Simulation summary

We ran ωB97M-V/SMD//B3LYP-D4 on the aqueous cleavage of the Si-N bond of Si(NH2)2-NH in the ring Si(NH2)2NH(SiH2NH)2 (a cluster model of silicon nitride) by F⁻ (3 further explicit waters, etchant at 1 mol/L, associative path) (remark: this method missed its lab check) and found that its electronic energy of the reactant complex relative to the separated reactants is -42.3 kJ/mol, its electronic energy of the first transition state relative to the separated reactants (Si-F forms) is -20.9 kJ/mol, its electronic energy of the first intermediate relative to the separated reactants (adduct) is -34.9 kJ/mol, its electronic energy of the second transition state relative to the separated reactants (H transfer) is 4.6 kJ/mol, its electronic energy of the second intermediate relative to the separated reactants (adduct) is -6.0 kJ/mol and its electronic energy of the third intermediate relative to the separated reactants (adduct) is -7.8 kJ/mol. We ran DFT-r2SCAN on a Ga atom (bonded to 4 O at 1.80 to 1.89 Å) in amorphous InGaZnO4 generated with a cooling rate of 3 K/ps (defect-free, melt-quenched sample 1) (remark: such values missed their lab check; a learned potential made the glass) and found that its quadrupole coupling C_Q of ⁷¹Ga is -26.0 MHz and its field-gradient asymmetry η is 0.56. When one H2 molecule in amorphous organosilicate dielectric (SiCOH) with a CH2 bridge fraction of 0.25 (model composition Si32C16O48H32) (most stable site in a single supercell, center 2.55 Å from the nearest unperturbed host atom, shortest guest–host distance d(H–H) = 2.56 Å) is calculated with r2SCAN on r2SCAN+rVV10 geometries (remark: not checked against measurements; the glass is a bond-switching model), the solution energy (from the free gas, negative if bound) is -0.03 eV. We ran harmonic transition-state theory on optB88-vdW//rev-vdW-DF2 on the dissociation of adsorbed N2H4 into 2 adsorbed NH2 on Ru(0001) at a Cp precoverage of 1.9 nm⁻² (surface cell area 1.59 nm²) (remark: the same calculation in rev-vdW-DF2 missed its lab check on clean surfaces' barriers; any barrier to entering the layer is left out) and found that its log10 of the reaction probability per collision from the gas (300 °C, if the layer doesn't block it) is 0.0.